Calculated properties

At the r²SCAN+U level, monoclinic AgCrF5 [C2/c] shows a largest atomic moment of 2.42 μB and a magnetisation of 0.50 T.
At the r²SCAN level, cubic NaUF6 [Fm-3m] (remark: the magnetic order is undecided) shows a largest atomic moment of 0.87 μB, a magnetisation of 0.07 T and a lead of parallel spins over the best other order of 0.0 meV per magnetic atom.
According to r²SCAN, hexagonal Tm6FeBi2 [P-62m] (remark: 4f moments left out) has a largest atomic moment of 2.50 μB, a magnetisation of 0.04 T, a size of the spin polarisation at Fermi level of 70 % and a lead of parallel spins over the best other order of 27 meV per magnetic atom.
At the r²SCAN level, rhombohedral Y2Mn3Fe [R-3m] shows a largest atomic moment of 3.83 μB, a magnetisation of 0.00 T, a size of the spin polarisation at Fermi level of 0.0 % and a lead of parallel spins over the best other order of -125 meV per magnetic atom.